- cubic boron nitride, vacant B site adjacent to an O dopant on a N site (Va_{B}–O_{N}), charge +1, spin 3/2, about C3v symmetry, nucleus: N with 4 B at 1.57 Å, 2.41 Å from the atom with the most spin, mean of 3 alike: HSE06 (remark: a state with opposed spins is lower; not HSE06's ground state) smallest-magnitude principal value of the ¹⁴N hyperfine tensor 1.57 MHz, ¹⁴N A-tensor eigenvalue of intermediate magnitude 1.58 MHz, ¹⁴N hyperfine A-tensor eigenvalue with the largest absolute value 5.30 MHz, core spin-polarisation contribution to the ¹⁴N Fermi contact term -1.13 MHz
- bixbyite indium oxide, Ti dopant on an In site adjacent to a N dopant on an O site (Ti_{In}–N_{O}), charge +3, spin 1/2, on the In site with 6 O at a mean 2.19 Å, about C1 symmetry, nucleus: N with 1 O at 1.34 Å, 1 Ti at 1.97 Å and 1 In at 2.52 Å, part of the defect and with the most spin: HSE06 smallest-magnitude principal value of the ¹⁴N hyperfine tensor -7.85 MHz, ¹⁴N A-tensor eigenvalue of intermediate magnitude -12.6 MHz, ¹⁴N hyperfine A-tensor eigenvalue with the largest absolute value 86.9 MHz, core spin-polarisation contribution to the ¹⁴N Fermi contact term -33.2 MHz